Calculated properties

When olivine-type Mg2SiSe4 is calculated with r²SCAN+rVV10, the theoretical density is 4.03 g/cm³, the E_hull (compound itself excluded from the hull) is -26 meV per atom and the cohesive energy is 3.83 eV/atom.